Simulation summary

Calculations on a Ge-for-Si substitution adjacent to a Mg-for-Si substitution in α-quartz silicon dioxide (P3_221, no. 154) (lowest formation energy configuration for each q) with r²SCAN (remark: not checked against measurements) yield a relaxation volume at charge -1, Fermi level at the top of the valence band of 17.5 Å3 and an Ω_rel for q = -1 with EF at the conduction-band minimum of 2.6 Å3.

With HSE, we obtain for a Mg-for-Hf substitution adjacent to an Y-for-Hf substitution in monoclinic hafnia (P2_1/c, no. 14) (lowest formation energy configuration for each q) (remark: the pair may not be bound; not checked against measurements) a relaxation volume at charge -3, Fermi level at the top of the valence band of 9.6 Å3, an Ω_rel for q = -3 with EF at the conduction-band minimum of 9.4 Å3, a gradient of formation energy against tensile biaxial strain, (001) plane, charge -3, p-type limit (EF at VBM) of -238 meV/% and a strain coefficient of the formation energy for uniaxial stress along [100], tension positive, charge state q = -3, EF = VBM of -172 meV/%.

With GGA-PBEsol, we obtain for a P-for-Ta substitution in cubic tantalum monocarbide (remark: not checked against measurements) a relaxation volume ΔV_rel of -3.2 Å3, a biaxial strain coefficient of the formation energy, (001) plane, tensile strain positive of 116 meV/% and a strain derivative of the defect formation energy under uniaxial tension along [100] of 50 meV/%.

With DD-r2SCAN, we obtain for a B-for-Ga substitution adjacent to a Mn-for-Ga substitution in hexagonal gallium(III) nitride (lowest formation energy configuration for each q) (remark: not checked against measurements) a relaxation volume at charge +1, Fermi level at the top of the valence band of -13.2 Å3, an Ω_rel for q = +1 with EF at the conduction-band minimum of -7.1 Å3, a gradient of formation energy against tensile biaxial strain, (001) plane, charge +1, p-type limit (EF at VBM) of 189 meV/%, a strain sensitivity of the defect formation energy under [100] uniaxial tensile stress, signed minimum over orientations (q = +1, Fermi level at VBM) of 17 meV/% and a maximum strain derivative of the defect formation energy over orientations, uniaxial tension along [100], charge state +1, Fermi level at the VBM of 97 meV/%.

With r²SCAN, we obtain for interstitial Au in Si2N2O (Cmc21) (in the lowest form on its migration path) (remark: not checked against measurements) a relaxation volume at charge +1, Fermi level at the top of the valence band of 1.6 Å3 and an Ω_rel for q = +1 with EF at the conduction-band minimum of 12.2 Å3.

Calculations on a La-for-Hf substitution adjacent to an Y-for-Hf substitution in zircon-type hafnium orthosilicate (lowest formation energy configuration for each q) with HSE (remark: not checked against measurements) yield a defect relaxation volume for q = 0 of 27.2 Å3.

Calculations on a Cd-for-Ga substitution adjacent to the P vacancy in cubic gallium(III) phosphide (lowest formation energy configuration for each q) with r²SCAN (remark: not checked against measurements) yield a relaxation volume at charge -1, Fermi level at the top of the valence band of -12.6 Å3, an Ω_rel for q = -1 with EF at the conduction-band minimum of -9.5 Å3, a lowest (most negative or least positive) strain derivative of the formation energy among defect orientations, (001) biaxial tension, charge state -1, Fermi level at the valence band maximum of 59 meV/%, a (dE_f/dε_∥)_max over orientations, (001) biaxial strain, tension positive, q = -1, EF = E_VBM of 120 meV/%, a strain sensitivity of the defect formation energy under [110] uniaxial tensile stress, signed minimum over orientations (q = -1, Fermi level at VBM) of -14 meV/% and a maximum strain derivative of the defect formation energy over orientations, uniaxial tension along [110], charge state -1, Fermi level at the VBM of 72 meV/%.

With r²SCAN, we obtain for a Mg-for-Si substitution adjacent to Si on the C site in 4H-silicon carbide (lowest formation energy configuration for each q) (remark: not checked against measurements) a defect relaxation volume for q = 0 of 18.3 Å3, a formation energy sensitivity to equibiaxial tensile strain in the (001) plane for the defect with charge 0, ∂E_form/∂ε of -722 meV/% and a formation energy change per unit tensile strain under [100] uniaxial stress, defect charge 0 of -289 meV/%.